First-principles data

With DFT-HSE06, we obtain for titanium-doped HfO2, monoclinic P21/c polymorph, 6.25% cation-site doping (cell and ions relaxed to zero stress, single Hf30Ti2O64 SQS cell) (remark: not checked against measurements) a shortest lattice parameter of the pseudocubic cell of 5.109 angstrom, a median of the three pseudocubic lattice parameters of 5.154 angstrom and a longest cell edge in the pseudocubic setting of 5.293 angstrom.

With DD-PBE0, we obtain for Cu substituting for Si at the Σ5 (310)[001] symmetric tilt grain boundary in diamond-cubic Si (charge number 0, interfacial solute concentration of one atom per 0.94 nm^2) (remark: not checked against measurements) a minimum segregation energy over all sites, relative to a substitutional site in bulk Si (negative if bound) of -0.72 eV.

Calculations on an unsupported (110) film with a thickness of 0.81 nm, made of cubic AlNi (Pm-3m) (4 ML, T = 300 K, I ∥ [001]) with RPBE on rescaled r2SCAN geometries (remark: not checked against measurements) yield a ballistic conductance normalised to width of 10.3 G₀/nm, a Sharvin conductance per unit area of 0.964 ×10¹⁵ S/m², a conductance per unit cross section relative to bulk in the ballistic limit of 0.998 and a σ/σ_bulk in the constant relaxation time approximation with τ = τ_bulk of 0.786.

With r2SCAN with HSE06 band edges, we obtain for interstitial Mg in alpha-quartz GeO2 (P3121) (in the growth that favours it most, with chemical potentials relative to the elements of -3.84 eV for Mg) (remark: a lower state may be missing; not checked against measurements) a formation energy at the VBM for charge state +2 of -5.45 eV, a formation energy at the VBM for charge state 0 of 2.48 eV and a formation energy with the Fermi level at midgap of 0.04 eV.